* gaseous AgCl(C2H4), name: chloro(ethylene)silver: G0W0@ωB97X-D3(BJ)//ωB97X-D3(BJ) (remark: not checked against measurements) negative of the energy of occupied level 7 relative to vacuum, counted from the highest, degenerate levels grouped 14.8 eV, negative of the energy of occupied level 8 relative to vacuum, counted from the highest, degenerate levels grouped 16.6 eV, negative of the energy of occupied level 9 relative to vacuum, counted from the highest, degenerate levels grouped 18.0 eV, negative of the energy of occupied level 10 relative to vacuum, counted from the highest, degenerate levels grouped 21.3 eV, negative of the energy of occupied level 11 relative to vacuum, counted from the highest, degenerate levels grouped 22.6 eV, negative of the energy of occupied level 12 relative to vacuum, counted from the highest, degenerate levels grouped 26.4 eV